Calculated properties

Calculations on an ordered monolayer of the carboxylic acid C13H10O2 (R-COOH → RCOO* + ½ H2, R = biphenyl-4-yl) on clean Cu(111) (5.21 molecules per nm², 2 per cell) with BEEF-vdW on rev-vdW-DF2 geometries (remark: not checked against measurements) yield an average reaction energy per adsorbate (uncoated surface and gas as reference, negative = favourable) of -0.44 eV and a work function of the surface without the monolayer of 4.99 eV. Calculations on an ordered monolayer of the carboxylic acid C13H26O2 (R-COOH → RCOO* + ½ H2, R = dodecyl) on bare Au(111) (4.58 molecules per nm², 1 per cell) with BEEF-vdW on rev-vdW-DF2 geometries (remark: not checked against measurements; without the herringbone reconstruction) yield an average reaction energy per adsorbate (uncoated surface and gas as reference, negative = favourable) of -0.24 eV and a work function of the surface without the monolayer of 5.34 eV. Calculations on an ordered monolayer of the phosphonic acid C2H7O3P (R-PO(OH)2 → RPO3H* + H*, R = ethyl, H* on a surface anion) on bare m-WO<sub>3</sub>(001) surface (1.84 molecules per nm², 1 per cell) with optB88-vdW on rev-vdW-DF2 geometries (remark: not checked against measurements; protons moved, so the layer isn't quite the equation's product) yield an average reaction energy per adsorbate (uncoated surface and gas as reference, negative = favourable) of -2.30 eV. Calculations on an ordered monolayer of the alkene C10H20 (Ge-H* + R-CH=CH2 → Ge-CH2CH2R*, R = octyl) on (2×1)-reconstructed Ge(100) surface with each dimer atom capped by a single H (3.13 molecules per nm², 1 per cell) with rev-vdW-DF2 (remark: not checked against measurements) yield an average reaction energy per adsorbate (uncoated surface and gas as reference, negative = favourable) of -1.97 eV and an area-normalised energy of reaction between the uncoated substrate and the vapour (negative when exothermic) of -6.1 eV/nm². Calculations on an ordered monolayer of the sulfonic acid C8H18O3S (R-SO3H → RSO3* + H*, R = octyl, H* on a surface anion) on clean (101) facet of anatase-phase TiO<sub>2</sub> (5.17 molecules per nm², 2 per cell) with r²SCAN+rVV10 on rev-vdW-DF2 geometries (remark: not checked against measurements) yield an average reaction energy per adsorbate (uncoated surface and gas as reference, negative = favourable) of -2.22 eV. Calculations on an ordered monolayer of the carboxylic acid C19H38O2 (R-COOH → RCOO* + H*, R = octadecyl, H* on a surface anion) on pristine (0001) face of the α polymorph of Al<sub>2</sub>O<sub>3</sub> (2.56 molecules per nm², 1 per cell) with r²SCAN+rVV10 on rev-vdW-DF2 geometries (remark: not checked against measurements; a surface atom has sunk, which raises the work function, and another form may be as low) yield an average reaction energy per adsorbate (uncoated surface and gas as reference, negative = favourable) of -3.53 eV. Calculations on an ordered monolayer of the carboxylic acid C13H26O2 (R-COOH → RCOO* + ½ H2, R = dodecyl) on clean Ru(0001) (3.97 molecules per nm², 1 per cell) with r²SCAN+rVV10 on rev-vdW-DF2 geometries (remark: not checked against measurements) yield an average reaction energy per adsorbate (uncoated surface and gas as reference, negative = favourable) of -2.39 eV and a work function of the surface without the monolayer of 5.17 eV. With rev-vdW-DF2, we obtain for an ordered monolayer of the phosphonic acid C4H11O3P (R-PO(OH)2 → RPO3H* + ½ H2, R = butyl) on pristine (100) face of TiN (3.74 molecules per nm², 1 per cell) (remark: not checked against measurements) an average reaction energy per adsorbate (uncoated surface and gas as reference, negative = favourable) of -3.29 eV, an area-normalised energy of reaction between the uncoated substrate and the vapour (negative when exothermic) of -12.3 eV/nm² and a work function of the surface without the monolayer of 3.20 eV.